With HSE06, we obtain for a substitutional zinc impurity at the aluminum site adjacent to a substitutional magnesium impurity at the aluminum site in AlN (charge 0, spin 1, about Cs symmetry, nucleus: Al with 4 N at 1.88 to 1.93 Å, 4.94 Å from the atom with the most spin) (remark: the isotropic part lacks core polarization) a principal ²⁷Al hyperfine value (smallest in size) of -8.80 MHz, a principal ²⁷Al hyperfine value (middle in size) of -10.8 MHz and a principal ²⁷Al hyperfine value (largest in size) of -10.8 MHz.